[r2SCAN] rock-salt NdSe (space group Fm-3m): compression modulus = 98 GPa